DFT results

r²SCAN with semicore states gives an O atom (bonded to 1 In and 2 Zn at 1.88 to 2.15 Å) in reduced-density amorphous InGaZnO4 (ρ = 5.53 g cm⁻³) (defect-free, quenched sample 2) (remark: such values missed their lab check; a learned potential made the glass) a nuclear quadrupole coupling constant C_Q of ¹⁷O of 1.73 MHz.